Computed values

Q: What does r2SCAN meta-GGA give for interstitial H near the interface of SiO2 on the polar faces of 4H-SiC (model 3) (5.0 Å into the 4H-SiC from interface 1, the Si face, (0001), of 4H-SiC against SiO2, bonded to 1 C + 1 Si at charge +1, bonded to 4 Si at charge -1) (remark: one site in one model; a metastable level in HSE06; its depth differs with its charge; the same calculation in HSE06 missed its lab check)?
A: The transition level above valence band of 4H-SiC (0/-1) is 0.78 eV.